Simulation summary

Compound, Symmetry, Theory, Result
Co2Sn3, C2/c, r2SCAN, DOS at the Fermi level 0.33 per eV per atom
C7H7ClN2, Cc, r2SCAN+rVV10, carbon 2p occupation number per atom 2.8; occupied C 2p band center relative to the valence band maximum -4.36 eV; hydrogen 1s occupation number per atom 0.6; occupied H 1s band center relative to the valence band maximum -5.82 eV; nitrogen 2p occupation number per atom 3.7; occupied N 2p band center relative to the valence band maximum -5.03 eV